r2SCAN+rVV10 run on Si(100) 2×1 with both atoms of every dimer bearing one F, etch step (*Si)2(*SiF)Si• + CH3F(g) → (*Si)2(*SiF)SiF + CH3(g) (the dangling bond taking F from CH3F), surface unit cell of 1.18 nm² finished: ZPE correction to the adsorption energy before reaction = 0.04 eV, ΔE_ZPE for the reaction, from isolated reactants to isolated products = -0.18 eV
HISS + transition-state theory with a kT/h prefactor run on oxygen vacancy near the a-HfO₂/a-SiO₂ interface, 1.2 Å into the amorphous HfO2 from interface 1, total charge +2, reaction: H in the O vacancy + H on a nearby anion → the vacancy + H2 (remark: one path at one site in one model; an end point may not be fully relaxed; may include a change elsewhere in the stack; the reactants have a lower arrangement; not checked against measurements) finished: log10(kf/s⁻¹) with zero-point energy correction at 125 °C = 3.6, log10(kf/s⁻¹) with zero-point energy correction at 400 °C = 7.6
r²SCAN run on melt-quenched amorphous InGaZnO₄ (quench rate 270 K/ps), Zn atom (bonded to 4 O; 3.66 Å from the defect) at interstitial H (charge -1; as H on metal; nearest metals Ga at 1.8 Å, Zn at 1.8 Å, Zn at 2.0 Å, Ga at 2.7 Å and In at 3.5 Å) (remark: not checked against measurements; a learned potential made the glass; usually not the lowest form at this charge; without the cell's charged background, about 0.2 eV higher per unit of positive charge; with the core hole its sign may differ) finished: initial-state chemical shift of the Zn 1s binding energy from its mean in the defect-free film = -0.04 eV, Zn 1s binding energy shift in the initial-state approximation, relative to the same atom without the defect = 0.03 eV
scalar-relativistic r2SCAN run on an isolated pair of neutral Ne and Lu atoms, lowest electronic state found, relative to the separate atoms (remark: not checked against measurements) finished: two-body interaction energy at 0.25 Å separation = 6806.2 eV, two-body interaction energy at 0.3 Å separation = 4394.6 eV, two-body interaction energy at 0.35 Å separation = 2913.3 eV, two-body interaction energy at 0.4 Å separation = 2000.0 eV, two-body interaction energy at 0.45 Å separation = 1419.6 eV, two-body interaction energy at 0.5 Å separation = 1031.9 eV